DFT results

At the PBEsol+D3(BJ) level, 4H-SiC (P63mc starting geometry) shows a single-crystal elastic constant C33 of 555.0 GPa, a single-crystal elastic constant C44 of 157.5 GPa, a Poisson's ratio (Voigt–Reuss–Hill average) of 0.174, a Vickers hardness (empirical model) of 28.23 GPa, a speed of sound (longitudinal, polycrystalline) of 12.11 km/s and a polycrystalline transverse sound velocity of 7.608 km/s. Experimentally, it has a C33 of 553 GPa (4H, 300 K), a C44 of 163 GPa (4H, 300 K), a Poisson's ratio of 0.14 (4H), a Knoop hardness of 24.47 GPa (4-layer polytype, ceramic, 300 g load, mixed 4H/6H, powder with 0.22 wt% O) and a longitudinal speed of sound of 13.5 km/s (4H). Experimentally, SiC (phase not stated) has a transverse speed of sound of 7220 m/s (ceramic, sintered, high density plate, ultrasound).

According to DFT-PBEsol, Sn3Si5 (P3m1) (on the lattice of Ge3Si5) has a mean nearest-neighbor separation of 2.319 Å and an average distance from the Sn site to its 4 nearest neighbors of 2.463 Å.